| compound | case | functional | remark | solution energy (taking up monoclinic NbON and giving off monoclinic HfO2) [eV per Nb] | change on doping in the vacuum-level step (face near the dopants minus far face) [eV] |
|---|---|---|---|---|---|
| a free-standing (001) film of 6 cation layers cut from monoclinic (P21/c) HfO2 | 2×1 cell, bare, doped with 1 Nb for Hf and 1 N for O per 53 Å² cell, dopants in the outermost cation layer | r2SCAN on r2SCAN+rVV10 geometries | not checked against measurements | -0.201 | 0.00 |